R-Nb$_2$O$_5$
functional: G0W0@r2SCAN (with r2SCAN's spin-orbit coupling added)
calculated least direct gap by G0W0 with spin-orbit coupling: 4.73 eV
calculated excess of the least direct gap over the band gap by G0W0 with spin-orbit coupling: 0.65 eV

cubic CuPt$_6$Pd in Fm$\bar{3}$m, no. 225
functional: r²SCAN
formation energy: -0.09 eV per atom

2H delafossite InAgO$_2$
functional: r²SCAN
formation energy: -1.25 eV per atom

NiAs-type BiPt
functional: r2SCAN+rVV10
remark: with most of the surface rearranged
elongation of the equilibrium shape: 1.24
flatness of the equilibrium shape: 1
share of the equilibrium shape on its main form of face: 52 %
mean surface energy of the equilibrium shape: 0.95 J/m²
formation energy of a 5 nm particle: -0.099 eV per atom
sphericity of the equilibrium shape: 0.94